With a mean-field microkinetic model on optB88-vdW//rev-vdW-DF2 (worse than guessing on published processes), we obtain for thermally activated (plasma-free) ALD of CoAl on CoAl(110) exposing both Al and Co, half-cycles in the order CoH(PF3)4, Al(CH3)3 (doses: 10 Pa for 2 s then 100 Pa for 10 s, with 5 s purges) (remark: this model missed its lab check; growth from the precursor alone may be false; no growth of CoAl, with solid C favoured; that may be false, as this functional puts deposition too far uphill) a net Al atom uptake per ALD cycle at 100 °C of 0.00 atoms/nm², a net Co atom uptake per ALD cycle at 100 °C of 0.00 atoms/nm², a net Al atom uptake per ALD cycle at 400 °C of 0.00 atoms/nm² and a net Co atom uptake per ALD cycle at 400 °C of 0.00 atoms/nm².

Calculations on thermal atomic layer deposition of TiAl on the Al-terminated (110) surface of γ-TiAl by sequential exposure to Ti(C6H6)2 and Al(CH3)3 (doses: 10 Pa for 2 s then 100 Pa for 10 s, with 5 s purges) with a mean-field microkinetic model on optB88-vdW//rev-vdW-DF2 (worse than guessing on published processes) (remark: this model missed its lab check; the model has no sink for the precursor's carbon, so any that stays limits growth; saturation is unsure, as dense layers rebuild the surface; no growth of TiAl, with solid TiC favoured; that may be false, as this functional puts deposition too far uphill; not yet steady) yield a net Al atom uptake per ALD cycle at 300 °C of 0.0083 atoms/nm² and a net Ti atom uptake per ALD cycle at 300 °C of 0.00 atoms/nm².